{"formula": "Ga2Al2P3As", "sg": "Cm", "case": "+1% uniaxial strain along [001]", "xc": "PBE", "directional harmonic mean hole mass ⟨1/mh*⟩⁻¹ [m0]": 0.290, "E(ε) − E(0) [meV atom⁻¹]": 0.774, "σ (uniaxial, tension positive) [GPa]": 1.211}
{"formula": "ordered Sn₀.₅Ge₀.₅O₂", "sg": "Pnc2, #30", "case": "+3% (001) biaxial strain", "xc": "rev-vdW-DF2", "directional harmonic mean hole mass ⟨1/mh*⟩⁻¹ [m0]": 1.784}
{"formula": "yttria", "sg": "R-3c, #167", "case": "-1.6% (11-20) biaxial strain", "xc": "PBE", "remark": "doubtful", "directional harmonic mean hole mass ⟨1/mh*⟩⁻¹ [m0]": 1.786}
{"formula": "InGaScAlO₆", "sg": "Cm, #8", "xc": "PBEsol", "remark": "doubtful", "directional harmonic mean hole mass ⟨1/mh*⟩⁻¹ [m0]": 2.485}
{"formula": "ordered GeSe₀.₅Te₀.₅", "sg": "Pmn2₁, #31", "case": "+3.38% [001]/[010] shear strain", "xc": "rev-vdW-DF2", "remark": "doubtful: the gap is so narrow that the bands may be inverted", "directional harmonic mean hole mass ⟨1/mh*⟩⁻¹ [m0]": 0.182}
{"formula": "cubic perovskite STO", "case": "-1% [110] uniaxial strain", "xc": "PBEsol", "remark": "doubtful", "directional harmonic mean hole mass ⟨1/mh*⟩⁻¹ [m0]": 1.113}
{"formula": "ordered Mo₀.₅W₀.₅SSe", "sg": "P-6m2, #187", "xc": "PBE+D3(BJ)", "directional harmonic mean hole mass ⟨1/mh*⟩⁻¹ [m0]": 0.760}
{"formula": "MgZn4SeTe4", "sg": "Imm2", "xc": "PBE", "directional harmonic mean hole mass ⟨1/mh*⟩⁻¹ [m0]": 0.231}
{"formula": "Ce₂ZrO₆", "sg": "P-3m1, #164", "xc": "PBEsol", "remark": "doubtful", "directional harmonic mean hole mass ⟨1/mh*⟩⁻¹ [m0]": 2.171}
{"formula": "ordered MgSn₀.₅Ge₀.₅O₃", "sg": "R3, #146", "xc": "LAK", "directional harmonic mean hole mass ⟨1/mh*⟩⁻¹ [m0]": 1.924}
{"formula": "GaAl₂N₃", "sg": "P3m1, #156", "case": "under biaxial strain of +1.5% in the (10-10) plane, other dimensions fixed", "xc": "PBE", "remark": "doubtful", "directional harmonic mean hole mass ⟨1/mh*⟩⁻¹ [m0]": 0.540}
{"formula": "calcium chromate", "sg": "I4₁/amd, #141", "xc": "mBJ", "remark": "doubtful", "directional harmonic mean hole mass ⟨1/mh*⟩⁻¹ [m0]": 6.223}